DFT results

Q: What does r2SCAN ΔSCF on r2SCAN+rVV10 geometries give for a surface W atom (bonded to 10 W, and to Br of the adsorbate; level with the adsorbate-free surface's top heavy atom; one of 6 alike) beside intact adsorbed HfBr4 on uncovered (110) face of tungsten (coverage = 0.88/nm2) (remark: its lab check passed, but had no case like this; at best metastable, as a reacted form is lower)?
A: The core-level W 4f7/2 binding energy (from the Fermi level, calibrated to one measured line) is 31.25 eV, the core-level W 4f7/2 binding-energy shift (relative to the substrate's own line) is -0.14 eV, the initial-state part of the W 4f7/2 shift (relative to the substrate's own line) is 0.04 eV and the final-state (screening) part of the W 4f7/2 shift (relative to the substrate's own line) is -0.18 eV.